First-principles data

a-InGaZnO₄ (low density, 5.24 g/cc), O atom (bonded to 2 Ga and 1 Zn; 2.96 Å from the defect) at an O vacancy holding one H (charge -1; as H on metal; the missing O was bonded to 1 In, 1 Ga and 1 Zn; nearest metals Zn at 1.6 Å, Ga at 2.1 Å, In at 2.7 Å, In at 3.6 Å and In at 3.7 Å)
functional: LAK on r2SCAN geometries
remark: such values missed their lab check; a learned potential made the glass; metals trap two of the electrons, and in HSE06 such forms are almost never as stable as charge +1; includes a lasting rearrangement of the glass
C_Q (e²qQ/h) of ¹⁷O: 5.33 MHz